First-principles data

PBEsol gives ordered In0.5Al0.5P0.5As0.5 [P3m1] (+3% uniaxial strain along [1-100], other dimensions held) a conduction-band effective mass of 0.08 mₑ. PBEsol predicts that Al2BiLaO6 [P-3m1] has a conduction-band effective mass of 0.46 mₑ. r²SCAN+rVV10 gives La2PbI2 [R-3m] (-0.5% biaxial strain in the (001) plane) (remark: doubtful) a conduction-band effective mass of 0.35 mₑ. HSE06+D3(BJ) predicts that C6H4BCl3N2Se [C2/m] has a conduction-band effective mass of 2.55 mₑ. rVV10 predicts that C6H7NO3 [P2_1/m] (at 6 GPa) (remark: doubtful: two programs disagree under rVV10) has a conduction-band effective mass of 2.88 mₑ. PBEsol gives Ba2S6SrW [C2/m] a conduction-band effective mass of 0.35 mₑ. r2SCAN predicts that MgPb3S4 [R-3m] has a conduction-band effective mass of 0.29 mₑ. rev-vdW-DF2 predicts that S8SnTi2Zr [P3m1] (remark: doubtful: the gap is so narrow that the bands may be inverted) has a conduction-band effective mass of 0.74 mₑ. PBEsol gives SrAgAsS4 [I-4] (remark: doubtful: it relaxed to a cell whose proportions differ from the given one's by over 8%) a conduction-band effective mass of 0.52 mₑ. r²SCAN+D3(BJ) predicts that C10H10Br4N2Pt [C2/m] has a conduction-band effective mass of 2.94 mₑ. MGGAC gives BaSiH6 [Fm-3m] a conduction-band effective mass of 0.45 mₑ. rev-vdW-DF2 predicts that chromium sulfide chloride [Pmmn] (+1% biaxial strain in the (001) plane) (remark: doubtful: the gap is so narrow that the bands may be inverted) has a conduction-band effective mass of 0.37 mₑ. r²SCAN+D3(BJ) gives C4Br2F6Te [C2/c] (remark: doubtful) a conduction-band effective mass of 3.48 mₑ. r2SCAN predicts that Cs2InSb [P2_1/m] (remark: doubtful) has a conduction-band effective mass of 1.03 mₑ. HSE06 gives Cs2SiH6 [Fm-3m] (+2% uniaxial strain along [001], other dimensions held) a conduction-band effective mass of 0.43 mₑ. PBEsol gives silver metasilicate [P2_12_12_1] (-0.75% biaxial strain in the (001) plane) a conduction-band effective mass of 0.57 mₑ.